| compound | symmetry | system | method | result |
|---|---|---|---|---|
| In<sub>6</sub>ZnP<sub>5</sub>As<sub>2</sub> | C2, monoclinic | dopant pair: middle | PBEsol | interaction energy of the pair (negative for attraction) 0.077 eV |
| Zn<sub>2</sub>AgLa | Pnma, orthorhombic | - | PET-OMAD-S (machine-learned potential) | lowest optical phonon at the zone centre (negative if imaginary) 50.51 cm⁻¹ |
| NiPt<sub>6</sub>FeMn | Fmm2, orthorhombic | - | optB88-vdW | net magnetic moment 0.98 μB per atom |
| CoMnV<sub>6</sub> | P4/mmm, tetragonal | neutral interstitial H atom, pure-element reservoirs, 32-atom supercell | PET-OMat-S (machine-learned potential) | formation energy 0.10 eV |